DFT results

## a free-standing (-111) film of 8 cation layers cut from monoclinic (P21/c) HfO2, with 4 H2O taken up on each face per 44 Å² cell
r²SCAN on r²SCAN+rVV10 geometries results
remark: the same calculation in r2SCAN+rVV10 missed its lab check
surface energy γ (mean of both faces, relative to the crystal and free H2O at 0 K): -0.43 J m-2
energy of adsorption on the initially bare film, per H₂O (negative when energetically favoured): -1.148 eV